First-principles data

At the r2SCAN+rVV10 level, Sr2La4Sb3O2 (No. 139) shows a mean Bader basin volume (Sr) of 21.4 Å³, a mean Bader basin volume (La) of 23.5 Å³, a mean Bader basin volume (Sb) of 50.0 Å³ and a mean Bader basin volume (O) of 15.1 Å³.

According to DFT-r2SCAN, FrHF3 (No. 14) has a mean Bader basin volume (Fr) of 41.6 Å³, a mean Bader basin volume (H) of 0.9 Å³ and a mean Bader basin volume (F) of 17.1 Å³.

At the DFT-r2SCAN level, Ba2Al2Sn5 (No. 123) shows a mean Bader basin volume (Ba) of 27.1 Å³, a mean Bader basin volume (Al) of 20.5 Å³ and a mean Bader basin volume (Sn) of 33.0 Å³.

At the r2SCAN+rVV10 level, TaTe3 (P21/m) shows a mean Bader basin volume (Ta) of 15.4 Å³ and a mean Bader basin volume (Te) of 31.6 Å³.

At the DFT-r2SCAN level, MgAgAs-type TmAuSn shows a mean Bader basin volume (Tm) of 16.3 Å³, a mean Bader basin volume (Au) of 28.3 Å³ and a mean Bader basin volume (Sn) of 27.9 Å³.

At the DFT-r2SCAN level, LaHo3S6 (No. 11) shows a mean Bader basin volume (La) of 20.6 Å³, a mean Bader basin volume (Ho) of 15.3 Å³ and a mean Bader basin volume (S) of 28.5 Å³.

According to DFT-r2SCAN, LaMg5Cu2 (No. 71) has a mean Bader basin volume (La) of 27.0 Å³, a mean Bader basin volume (Mg) of 11.8 Å³ and a mean Bader basin volume (Cu) of 44.0 Å³.

At the DFT-r2SCAN level, WFeP (No. 62) shows a mean Bader basin volume (W) of 13.2 Å³, a mean Bader basin volume (Fe) of 9.6 Å³ and a mean Bader basin volume (P) of 12.9 Å³.